## an O vacancy with 2 La in place of 2 Hf beside it near the interface of orthorhombic HfO2(100) on amorphous SiO2, 0.3 Å into the orthorhombic HfO2 from interface 1
DFT-HSE06 results
remark: one site in one model; this method missed its lab check
isotropic O-17 hyperfine coupling of the atom with the most spin (charge state +1): -38.6 MHz